Computed values

* BeGe3Zr5 (P63/mcm): r2SCAN meta-GGA net moment 0.0 μB per atom
* AlOI (Pca21): DFT (PBE) net moment 0.0 μB per atom
* Au3MnSc2 (C2/m): r2SCAN meta-GGA net moment 0.0 μB per atom
* NiP4Si3 (C2): DFT (PBE) net moment 0.0 μB per atom
* Be2KN4Re (P3): r2SCAN+rVV10 net moment 0.0 μB per atom
* NO2V2 (Cc): r2SCAN meta-GGA net moment 0.6 μB per atom
* AgMnO4V (Pnma): r2SCAN+U net moment 0.0 μB per atom
* H7IrMg2 (Fm-3m): r2SCAN meta-GGA net moment 0.0 μB per atom
* Ru4SnTe2Zr3 (P3m1): r2SCAN meta-GGA net moment 0.0 μB per atom
* B3Mn2V (Cmcm): r2SCAN meta-GGA (remark: the magnetic order is undecided) net moment 0.0 μB per atom
* S2Sc2Se (Fddd): r2SCAN+rVV10 net moment 0.0 μB per atom
* Cs2F6HgZn (P4/mmm): r2SCAN+rVV10 net moment 0.0 μB per atom
* CoHMnO4 (P21): r2SCAN+rVV10 net moment 0.0 μB per atom
* F2Mn7O6 (Imm2): r2SCAN+U net moment 0.3 μB per atom
* Ba2Fe2O5 (C2): r2SCANh net moment 0.0 μB per atom
* B3GdW (P21/m): DFT (PBE) net moment 0.0 μB per atom
* CrNbW8 (P4/mmm): r2SCAN meta-GGA net moment 0.0 μB per atom
* Br3MnRb (P63/mmc): r2SCAN meta-GGA net moment 0.0 μB per atom
* TlSc2AsS2 (P-3m1): rev-vdW-DF2 net moment 0.0 μB per atom
* B2GeMgO6 (R-3): r2SCAN meta-GGA net moment 0.0 μB per atom
* CdNa2O2 (P42/nmc): r2SCAN meta-GGA net moment 0.0 μB per atom
* RbTi3O5N (C2/m): r2SCAN+rVV10 net moment 0.0 μB per atom
* Ba2Ge5S12 (P1): r2SCAN+rVV10 net moment 0.0 μB per atom
* Bi2Ge2Te5 (P3m1): r2SCAN+rVV10 net moment 0.0 μB per atom
* zinc-blende AlAs: r2SCAN meta-GGA net moment 0.0 μB per atom
* In6Rh (Pmn21): r2SCAN meta-GGA net moment 0.0 μB per atom
* Co3F15Sc2 (Pmm2): r2SCAN+U net moment 0.0 μB per atom
* As4S3SeTe (P-1): r2SCAN+D4 net moment 0.0 μB per atom
* O7Sc2Zr2 (Cm): r2SCAN meta-GGA net moment 0.0 μB per atom
* Cl6CrW (Pmma): r2SCAN+U+rVV10 net moment 0.0 μB per atom
* Ca2Mg15Ag2 (R-3m): r2SCAN meta-GGA net moment 0.0 μB per atom
* Li5EuS4 (R-3m): r2SCAN meta-GGA (remark: the magnetic order is undecided) net moment 0.6 μB per atom